Calculated properties

BLYP run on LaScF6 [Fm-3m], on the lattice of LaGaF6 finished: calculated smallest direct gap = 7.187 eV
DFT-r2SCAN run on AgCNS [Pnnm], +1.5% biaxial strain in the (001) plane, other dimensions held finished: energy relative to the unstrained cell = 1.342 meV/atom, mean in-plane stress, positive in tension = 0.674 GPa